Simulation summary

Task: estimate the r2SCAN+rVV10 result for a-Sb-S-Ge (32 at.% S and 19 at.% Ge, balance Sb) (remark: a learned potential made the glass).
Answer: density 4.922 g/cm^3, tensile modulus 31.7 GPa, mean coordination 2.96, mean bond length ⟨d⟩ 2.617 angstrom and formation energy E_f -0.0493 eV per atom

Task: estimate the r2SCAN+rVV10 result for amorphous Zn76Ga24 oxide (remark: a learned potential made the glass).
Answer: density 5.374 g/cm^3, tensile modulus 91.5 GPa, mean coordination of the cations 4.18, mean bond length ⟨d⟩ 1.955 angstrom and formation energy E_f -1.67 eV per atom

Task: estimate the r2SCAN with HSE06's shift result for amorphous bismuth titanium hafnium oxide (Bi0.62Ti0.24Hf0.14O1.69) (remark: a learned potential made the glass).
Answer: calculated optical band gap (Tauc) 3.57 eV and index of refraction at 633 nm 2.339

Q: What does r2SCAN with HSE06's shift give for amorphous zinc gallium indium aluminum oxide (Zn0.33Ga0.3In0.23Al0.14O1.335) (remark: a learned potential made the glass)?
A: The index of refraction at 633 nm is 1.933.

Task: estimate the r2SCAN with HSE06's shift result for amorphous tantalum barium niobium oxide (Ta0.89Ba0.06Nb0.05O2.41) (remark: a learned potential made the glass).
Answer: calculated optical band gap (Tauc) 4.53 eV and index of refraction at 633 nm 2.090

Task: estimate the r2SCAN+rVV10 result for amorphous lanthanum zirconium tantalum oxide (La0.41Zr0.3Ta0.29O1.94) (remark: a learned potential made the glass).
Answer: density 6.742 g/cm^3, tensile modulus 105 GPa, mean coordination of the cations 6.67, mean bond length ⟨d⟩ 2.262 angstrom and formation energy E_f -3.55 eV per atom

Q: What does DFT (r2SCAN) give for a-Si-Te-O (cation ratio Si:Te = 43:57) (remark: a learned potential made the glass)?
A: The DC dielectric constant is 15.3.

Task: estimate the r2SCAN with HSE06's shift result for amorphous PbO-Nb2O5-HfO2-Bi2O3 (molar ratio 54.5:16.4:24.2:4.8) (remark: a learned potential made the glass).
Answer: calculated optical band gap (Tauc) 3.53 eV and index of refraction at 633 nm 2.298

Task: estimate the r2SCAN+rVV10 result for amorphous Y61Al39 oxide (remark: a learned potential made the glass).
Answer: density 4.509 g/cm^3, tensile modulus 125 GPa, mean coordination of the cations 5.64, mean bond length ⟨d⟩ 2.151 angstrom and formation energy E_f -3.61 eV per atom

Q: What does DFT (r2SCAN) give for a-IGTO (Sn:Ga:In = 43:36:21) (remark: a learned potential made the glass)?
A: The DC dielectric constant is 14.5.

Task: estimate the r2SCAN+rVV10 result for amorphous Sn64In26Zn10 oxide (remark: a learned potential made the glass).
Answer: density 6.597 g/cm^3, tensile modulus 121 GPa, mean coordination of the cations 5.67, mean bond length ⟨d⟩ 2.083 angstrom and formation energy E_f -1.74 eV per atom

Q: What does r2SCAN+rVV10 give for amorphous Hf57Zr43 oxide (remark: a learned potential made the glass)?
A: The density is 7.845 g/cm^3, the tensile modulus is 153 GPa, the mean coordination of the cations is 6.59, the mean bond length ⟨d⟩ is 2.121 angstrom and the formation energy E_f is -3.71 eV per atom.

Task: estimate the r2SCAN+rVV10 result for a-IZO (In:Zn = 63:37) (remark: a learned potential made the glass).
Answer: density 6.551 g/cm^3, tensile modulus 105 GPa, mean coordination of the cations 5.12, mean bond length ⟨d⟩ 2.112 angstrom and formation energy E_f -1.70 eV per atom

Q: What does r2SCAN+rVV10 give for a-Te-Ge-As (15 at.% Ge and 13 at.% As, balance Te) (remark: a learned potential made the glass)?
A: The density is 5.397 g/cm^3, the tensile modulus is 19.7 GPa, the mean coordination is 2.54, the mean bond length ⟨d⟩ is 2.688 angstrom and the formation energy E_f is 0.0846 eV per atom.

Q: What does r2SCAN with HSE06's shift give for amorphous silicon boron oxide (Si0.68B0.32O1.84) (remark: a learned potential made the glass)?
A: The calculated optical band gap (Tauc) is 8.26 eV and the index of refraction at 633 nm is 1.459.

Q: What does DFT (r2SCAN) give for a-Co-B-Si (28 at.% B and 12 at.% Si, balance Co) (remark: a learned potential made the glass)?
A: The density is 7.485 g/cm^3, the mean coordination is 11.6, the mean bond length ⟨d⟩ is 2.342 angstrom and the formation energy E_f is -0.0921 eV per atom.

Q: What does r2SCAN with HSE06's shift give for amorphous hafnium lanthanum yttrium oxide (Hf0.62La0.22Y0.16O1.81) (remark: a learned potential made the glass)?
A: The calculated optical band gap (Tauc) is 5.49 eV and the index of refraction at 633 nm is 2.067.

Q: What does r2SCAN+rVV10 give for amorphous indium silicon tin oxide (In0.74Si0.15Sn0.11O1.63) (remark: a learned potential made the glass)?
A: The density is 6.301 g/cm^3, the tensile modulus is 103 GPa, the mean coordination of the cations is 5.42, the mean bond length ⟨d⟩ is 2.093 angstrom and the formation energy E_f is -1.98 eV per atom.

Task: estimate the DFT (r2SCAN) result for a-SiSrON (33.7 at.% Si, 3.7 at.% Sr, 45.7 at.% O and 16.9 at.% N) (remark: a learned potential made the glass).
Answer: energy of formation -2.364 eV per atom

Q: What does DFT (r2SCAN) give for amorphous zirconium tantalum oxide (Zr0.9Ta0.1O2.05) (remark: a learned potential made the glass)?
A: The DC dielectric constant is 22.7.

Task: estimate the r2SCAN+rVV10 result for amorphous Ga2O3-GeO2 (molar ratio 60:40) (remark: a learned potential made the glass).
Answer: density 4.984 g/cm^3, tensile modulus 106 GPa, mean coordination of the cations 4.63, mean bond length ⟨d⟩ 1.877 angstrom and formation energy E_f -1.92 eV per atom

Q: What does DFT (r2SCAN) give for amorphous indium silicon germanium oxide (In0.72Si0.22Ge0.06O1.64) (remark: a learned potential made the glass)?
A: The DC dielectric constant is 12.2.

Task: estimate the r2SCAN+rVV10 result for amorphous Si47N24B15C14 at 2.261 g/cm³ (remark: a learned potential made the glass).
Answer: tensile modulus 149 GPa, mean bond length ⟨d⟩ 1.917 angstrom, formation energy E_f -0.233 eV per atom and hydrostatic pressure -5.0 GPa

Q: What does DFT (r2SCAN) give for a-IGO (In:Ga = 63:37) (remark: a learned potential made the glass)?
A: The DC dielectric constant is 15.0.